Compound & Space group & Theory & Remark & Result \\
\hline
PdCuZn2 & Fm-3m & PBEsol & without LO-TO splitting & highest phonon wavenumber at q = 0 (without LO–TO splitting) 203 cm-1 \\
AlNi₅ & Cmmm & MS-B86bl & - & electronic density of states near the Fermi level (within about 0.2 eV) 0.718 states/eV per atom; spin polarization near E_F -44.97 %; largest atomic spin magnetic moment 0.485 μ_B \\